## Ru2Al3 [I4/mmm], He trapped at a vacancy of Ru, He next to 9 Al and 5 Ru
r2SCAN results
Bader charge of He: -0.13 e
Bader volume of He: 5.6 Å³

## platinum [No. 225], He at a vacancy trap site, He next to 12 Pt
r2SCAN results
remark: run without spin, though r2SCAN would give the crystal moments
Bader charge of He: -0.07 e
Bader volume of He: 5.2 Å³